DFT results

Crystal  Space group  Case  Method  Remark  Result  observed
Cu₇Sb  No. 225  -  WC  -  N(E) within ~0.2 eV of EF 0.347 states/eV per atom  -
Nb₄Co₃Ni₃Ti₂  No. 6  -  PET-OMat-S (machine-learned potential)  -  ΔEf -0.2 eV/atom  -
strontium digallide (SrGa₂)  No. 191  +3% [1-100] uniaxial strain  DFT (PBEsol)  without LO-TO splitting  top zone-centre optical mode 219 cm-1  -
A15 Nb₃Si  -  (111) in-plane biaxial strain of -2.4%  PBEsol+DMFT  -  maximum dynamically screened moment of a d shell in the paramagnetic state 0.127 μB; largest instantaneous d-electron local moment 1.724 μB; quasiparticle mass renormalisation 1.106  -
SbGaSe₂Te  No. 160  P = 8 GPa  r2SCAN+D3(BJ)  -  theoretical energy band gap 0.0 eV  -
Cu₂In₃Si₂  No. 12  -  PET-MAD-S 1.6 (machine-learned potential)  -  atomic volume 19 Å³/atom  -
Na₂Sc₂SbCl₅  No. 139  P = 1 GPa  optB88-vdW  -  N(E) within ~0.2 eV of EF 0.344 states/eV per atom  -
Sr4CaHg  P4/mmm  -  r2SCAN meta-GGA  -  elastic stiffness coefficient c33 22.89 GPa; elastic stiffness coefficient c44 10.17 GPa; polycrystalline Poisson's ratio ν (Hill average) 0.288; polycrystalline longitudinal sound velocity 2.764 km/s; isotropic aggregate VS 1.508 km/s; θD from the mean sound velocity 140.3 K  -
DyMnSb₂  No. 129  -  DFT (PBEsol)  -  mass density 8.515 g/cm^3; average distance from each atom to its closest neighbor 2.874 angstrom; unit-cell parameter a 4.256 angstrom; c 9.927 angstrom; mean Dy-site bond distance (CN = 12) 3.233 angstrom  -
silver phosphate (Ag₃PO₄)  No. 218  -  sX-LDA  -  theoretical energy band gap 1.9 eV  -
ordered Mg₀.₅Cd₀.₅Se  No. 38  (100) in-plane biaxial strain of +1%  PET-OMat-S (machine-learned potential)  -  strain-induced change in total energy 0.639 meV/atom; half-trace of the in-plane stress tensor (compression negative) 0.336 GPa  -
Pb₂CdSnTe₄  No. 66  -0.8% [100] uniaxial strain  r2SCAN meta-GGA  -  unit-cell parameter a 8.945 angstrom; b 12.77 angstrom; c 9.062 angstrom; mass density 7.417 g/cm^3; average distance from each atom to its closest neighbor 3.139 angstrom; shortest Sn–neighbor distance in the first coordination shell 3.152 angstrom  -
MnRu₂Co₃  No. 12  -  MACE-MPA-0 (machine-learned potential)  -  VRH shear modulus G 111.7 GPa; E_VRH 276.6 GPa; polycrystalline Poisson's ratio ν (Hill average) 0.239; polycrystalline longitudinal sound velocity 5.758 km/s; isotropic aggregate VS 3.374 km/s; θD from the mean sound velocity 483.2 K  -
rock-salt ZnO  Fm-3m  -  QSGW  -  theoretical energy band gap 3.6 eV  ZnO (hexagonal): band gap = 3.3 eV (4 K, direct)
NiGaSe2  P-4m2  at 6 GPa  mBEEF  -  N(E) within ~0.2 eV of EF 0.594 states/eV per atom; mean magnitude of the group velocity on the Fermi surface 3.183 10⁵ m/s  -
HfSn₅N₈  No. 166  -  HSE06 hybrid DFT  -  theoretical energy band gap 1.8 eV  -
Ta₄SnC₂Se  No. 187  +1.5% [1-100] uniaxial strain  DFT (PBEsol)  -  N(E) within ~0.2 eV of EF 0.376 states/eV per atom; applied uniaxial stress (σ > 0 for tension) 3.013 GPa  -
CuAsN₂  No. 43  I-4 ordering  r2SCAN meta-GGA  -  photon energy at which the absorption coefficient reaches 10 μm⁻¹ 2.046 eV; reflectance (589 nm) 29.99 %; index of refraction at 589 nm 3.330; extinction coefficient κ (λ = 589 nm) 0.526; index of refraction at 193 nm 2.244; extinction coefficient κ (λ = 193 nm) 1.407  -
Ni₂AuIn₂  No. 156  P = 4 GPa  r2SCAN meta-GGA  -  unit-cell parameter a 4.258 angstrom; c 5.208 angstrom; mass density 11.05 g/cm^3; average distance from each atom to its closest neighbor 2.554 angstrom; shortest In–neighbor distance in the first coordination shell 2.498 angstrom; maximum first-shell bond length around indium 2.824 angstrom  -
Ga₂Al₂NP₃  No. 156  +3% [0001] uniaxial strain  HSE06 hybrid DFT  -  theoretical energy band gap 0.6 eV  -
C₉H₉NO₂  No. 2  (001) in-plane biaxial strain of +1.2%  r2SCAN+D3(BJ)-ATM  doubtful  CBM effective mass 1.57 m0  -
AgSnGe₂Te₄  No. 10  -  r2SCAN meta-GGA  -  unit-cell parameter a 7.354 angstrom; b 4.237 angstrom; c 7.388 angstrom; mass density 6.739 g/cm^3; average distance from each atom to its closest neighbor 2.974 angstrom; lattice angle β of the conventional cell 109.2 degrees  -
ScBiO₃  No. 9  -  DFT (PBEsol)  -  shortest Bi–neighbor distance in the first coordination shell 2.193 angstrom; maximum first-shell bond length around bismuth 2.461 angstrom  -
Mg₂GaSbN₄  No. 6  -  BEEF-vdW  -  atomic volume 13 Å³/atom  -